Simulation summary

PBE0-D3(BJ)/SMD//B3LYP-D4 with no outer waters run on the aqueous conversion of [Sc(C2O4)(H2O)5]⁺ (capped trigonal prismatic, singlet, ligand bound by 2 carboxyl O) to [Sc(C2O4)(H2O)6]⁺ (square antiprismatic, singlet, ligand bound by 2 carboxyl O), balanced by liquid water; ligand, in any protonation state: oxalate (remark: not checked against measurements) finished: ΔG° at 25 °C = 17.2 kJ/mol